At the r2SCAN+rVV10 level, Rb4ClF3 [Cmmm] shows a Cl-site V_zz of 0.55 ×10²¹ V/m², a Cl-site field-gradient asymmetry parameter of 0.86, a modulus of the chlorine nuclear quadrupole coupling e²Qq/h of 1.08 MHz and a highest Cl NQR frequency of 0.604 MHz. At the DFT-r2SCAN level, Cu2MgAsSe4 [I-42m] shows a Cu-site V_zz of -1.60 ×10²¹ V/m², a Cu-site field-gradient asymmetry parameter of 0.00, a modulus of the copper nuclear quadrupole coupling e²Qq/h of 8.49 MHz, a highest Cu NQR frequency of 4.24 MHz, a Mg-site V_zz of -0.01 ×10²¹ V/m² and an As-site V_zz of 2.21 ×10²¹ V/m². At the DFT-r2SCAN level, Zr4InC2Te [P-6m2] shows an In-site V_zz of -27.9 ×10²¹ V/m², an In-site field-gradient asymmetry parameter of 0.00, a modulus of the indium nuclear quadrupole coupling e²Qq/h of 520 MHz, a highest In NQR frequency of 86.7 MHz, a C-site V_zz of 0.17 ×10²¹ V/m² and a C-site field-gradient asymmetry parameter of 0.00. At the DFT-r2SCAN level, WCr2Al [Imm2] shows a W-site V_zz of -9.56 ×10²¹ V/m², a W-site field-gradient asymmetry parameter of 0.85, an Al-site V_zz of 0.93 ×10²¹ V/m², an Al-site field-gradient asymmetry parameter of 0.28, a modulus of the aluminum nuclear quadrupole coupling e²Qq/h of 3.30 MHz and a highest Al NQR frequency of 0.974 MHz. According to DFT-r2SCAN, Pt2Zn3Sn2 [P63/mmc] has a Sn-site V_zz of -1.90 ×10²¹ V/m² and a Sn-site field-gradient asymmetry parameter of 0.00. According to DFT-r2SCAN, Sr2MgReO6 [C2/m] has a Sr-site V_zz of -1.25 ×10²¹ V/m², a Sr-site field-gradient asymmetry parameter of 0.89, a modulus of the strontium nuclear quadrupole coupling e²Qq/h of 9.23 MHz, a highest Sr NQR frequency of 1.43 MHz, a Mg-site V_zz of 0.08 ×10²¹ V/m² and a Mg-site field-gradient asymmetry parameter of 0.35. At the r2SCAN+rVV10 level, MgSnTe2 [R-3m] shows a Mg-site V_zz of 0.12 ×10²¹ V/m², a Mg-site field-gradient asymmetry parameter of 0.00, a modulus of the magnesium nuclear quadrupole coupling e²Qq/h of 0.569 MHz, a highest Mg NQR frequency of 0.171 MHz, a Sn-site V_zz of 0.98 ×10²¹ V/m² and a Sn-site field-gradient asymmetry parameter of 0.00. According to DFT-r2SCAN, TiFeSi [P-62m] has a Ti-site V_zz of 0.79 ×10²¹ V/m², a Ti-site field-gradient asymmetry parameter of 0.52, a modulus of the titanium nuclear quadrupole coupling e²Qq/h of 4.75 MHz, a highest Ti NQR frequency of 0.989 MHz, a Fe-site V_zz of -1.68 ×10²¹ V/m² and a Fe-site field-gradient asymmetry parameter of 0.99. According to DFT-r2SCAN, CsP4N7 [Pnma] has a Cs-site V_zz of -6.88 ×10²¹ V/m², a Cs-site field-gradient asymmetry parameter of 0.04, a modulus of the cesium nuclear quadrupole coupling e²Qq/h of 0.571 MHz and a highest Cs NQR frequency of 0.122 MHz. According to DFT-r2SCAN, AgBi(SeO4)2 [I-4] has an Ag-site V_zz of 0.97 ×10²¹ V/m², an Ag-site field-gradient asymmetry parameter of 0.00, a Bi-site V_zz of 5.71 ×10²¹ V/m², a Bi-site field-gradient asymmetry parameter of 0.00, a modulus of the bismuth nuclear quadrupole coupling e²Qq/h of 58.2 MHz and a highest Bi NQR frequency of 9.71 MHz. According to DFT-r2SCAN, Tb2OSeF2 [P63/m] has an O-site V_zz of 1.32 ×10²¹ V/m², an O-site field-gradient asymmetry parameter of 0.13, a modulus of the oxygen nuclear quadrupole coupling e²Qq/h of 0.818 MHz, a highest O NQR frequency of 0.245 MHz, a Se-site V_zz of -5.11 ×10²¹ V/m² and a Se-site field-gradient asymmetry parameter of 0.57. According to r2SCAN+rVV10, C19H13BrO [P-1] has an O-site V_zz of -17.4 ×10²¹ V/m², an O-site field-gradient asymmetry parameter of 0.16, a modulus of the oxygen nuclear quadrupole coupling e²Qq/h of 10.8 MHz, a highest O NQR frequency of 3.21 MHz, a Br-site V_zz of 73.1 ×10²¹ V/m² and a Br-site field-gradient asymmetry parameter of 0.11.